Q: What does r²SCAN+U shifted to the HSE06 gap give for LiInUCl6 (space group P-31c, trigonal)?
A: The onset of direct absorption at 1 per μm is 2.89 eV, the computed onset above band gap is 0.18 eV, the onset of direct absorption at 10 per μm is 5.28 eV, the direct absorption at 589 nm is 0.00 per μm and the efficiency of an ideal solar cell 0.5 μm thick by direct absorption is 5.0 %.

Q: What does r²SCAN+U shifted to the HSE06 gap give for Na4Y3VO8 (space group C2/m, monoclinic)?
A: The onset of direct absorption at 1 per μm is 5.04 eV, the computed onset above band gap is 1.85 eV, the onset of direct absorption at 10 per μm is 5.14 eV, the direct absorption at 589 nm is 0.00 per μm and the efficiency of an ideal solar cell 0.5 μm thick by direct absorption is 0.1 %.

Q: What does r²SCAN+rVV10 shifted to the HSE06 gap give for (NH4)2S5 (space group P2_1/c, monoclinic)?
A: The onset of direct absorption at 1 per μm is 3.29 eV, the computed onset above band gap is 0.13 eV, the onset of direct absorption at 10 per μm is 3.45 eV, the direct absorption at 589 nm is 0.00 per μm and the efficiency of an ideal solar cell 0.5 μm thick by direct absorption is 2.3 %.

Q: What does r²SCAN+rVV10 shifted to the HSE06 gap give for K2AgCuCl4 (space group Imma, orthorhombic)?
A: The onset of direct absorption at 1 per μm is 4.86 eV, the computed onset above band gap is 1.02 eV, the onset of direct absorption at 10 per μm is 6.24 eV, the direct absorption at 589 nm is 0.00 per μm and the efficiency of an ideal solar cell 0.5 μm thick by direct absorption is 0.0 %.

Task: estimate the r²SCAN shifted to the HSE06 gap result for PbHBrF2 (space group P2_1/m, monoclinic).
Answer: onset of direct absorption at 1 per μm 4.70 eV, computed onset above band gap 0.43 eV, onset of direct absorption at 10 per μm 4.78 eV, direct absorption at 589 nm 0.00 per μm and efficiency of an ideal solar cell 0.5 μm thick by direct absorption 0.0 %

Task: estimate the r²SCAN shifted to the HSE06 gap result for La4O4SeS2 (space group Amm2, orthorhombic).
Answer: onset of direct absorption at 1 per μm 3.38 eV, computed onset above band gap 0.22 eV, onset of direct absorption at 10 per μm 3.47 eV, direct absorption at 589 nm 0.00 per μm and efficiency of an ideal solar cell 0.5 μm thick by direct absorption 1.7 %

Task: estimate the r²SCAN shifted to the HSE06 gap result for strontium zincate (space group I-42d, tetragonal).
Answer: onset of direct absorption at 1 per μm 3.65 eV, computed onset above band gap 0.07 eV, onset of direct absorption at 10 per μm 5.13 eV, direct absorption at 589 nm 0.00 per μm and efficiency of an ideal solar cell 0.5 μm thick by direct absorption 0.7 %

Task: estimate the r²SCAN shifted to the HSE06 gap result for Sr2Pt3O8 (space group C2/m).
Answer: onset of direct absorption at 1 per μm 3.02 eV, computed onset above band gap 0.18 eV, onset of direct absorption at 10 per μm 4.07 eV, direct absorption at 589 nm 0.00 per μm and efficiency of an ideal solar cell 0.5 μm thick by direct absorption 4.0 %

Task: estimate the r²SCAN shifted to the HSE06 gap result for Np(PO4)F (space group P21/c).
Answer: onset of direct absorption at 1 per μm 3.69 eV, computed onset above band gap 0.05 eV, onset of direct absorption at 10 per μm 5.34 eV, direct absorption at 589 nm 0.00 per μm and efficiency of an ideal solar cell 0.5 μm thick by direct absorption 0.5 %

Q: What does r²SCAN+U shifted to the HSE06 gap give for FePO4·H2O (space group C2/c, monoclinic)?
A: The onset of direct absorption at 1 per μm is 3.61 eV, the computed onset above band gap is 0.18 eV, the onset of direct absorption at 10 per μm is 3.95 eV, the direct absorption at 589 nm is 0.00 per μm and the efficiency of an ideal solar cell 0.5 μm thick by direct absorption is 0.9 %.

Task: estimate the r²SCAN+U shifted to the HSE06 gap result for MgCoMn3O8 (space group C2/m).
Answer: onset of direct absorption at 1 per μm 3.09 eV, computed onset above band gap 0.51 eV, onset of direct absorption at 10 per μm 4.26 eV, direct absorption at 589 nm 0.00 per μm and efficiency of an ideal solar cell 0.5 μm thick by direct absorption 2.8 %

Q: What does r²SCAN+U shifted to the HSE06 gap give for CrVMoO7 (space group P-1, triclinic)?
A: The onset of direct absorption at 1 per μm is 3.82 eV, the computed onset above band gap is 0.06 eV, the onset of direct absorption at 10 per μm is 4.03 eV, the direct absorption at 589 nm is 0.00 per μm and the efficiency of an ideal solar cell 0.5 μm thick by direct absorption is 0.2 %.

Task: estimate the r²SCAN shifted to the HSE06 gap result for LiWSbO6 (space group Pbcn, orthorhombic).
Answer: onset of direct absorption at 1 per μm 4.60 eV, computed onset above band gap 0.38 eV, onset of direct absorption at 10 per μm 5.57 eV, direct absorption at 589 nm 0.00 per μm and efficiency of an ideal solar cell 0.5 μm thick by direct absorption 0.0 %

Task: estimate the r²SCAN+U shifted to the HSE06 gap result for Tl2CoF4 (space group C2/m, monoclinic).
Answer: onset of direct absorption at 1 per μm 4.54 eV, computed onset above band gap 0.62 eV, onset of direct absorption at 10 per μm 4.99 eV, direct absorption at 589 nm 0.00 per μm and efficiency of an ideal solar cell 0.5 μm thick by direct absorption 0.0 %

Q: What does r²SCAN shifted to the HSE06 gap give for K2Ca3Si3O10 (space group C2/c, monoclinic)?
A: The onset of direct absorption at 1 per μm is 7.20 eV, the computed onset above band gap is 0.51 eV, the onset of direct absorption at 10 per μm is 7.97 eV, the direct absorption at 589 nm is 0.00 per μm and the efficiency of an ideal solar cell 0.5 μm thick by direct absorption is 0.0 %.

Task: estimate the r²SCAN shifted to the HSE06 gap result for Rb3NdV2O8 (space group P-3m1, trigonal) (remark: 4f levels left out).
Answer: onset of direct absorption at 1 per μm 5.06 eV, computed onset above band gap 0.09 eV, onset of direct absorption at 10 per μm 5.36 eV, direct absorption at 589 nm 0.00 per μm and efficiency of an ideal solar cell 0.5 μm thick by direct absorption 0.0 %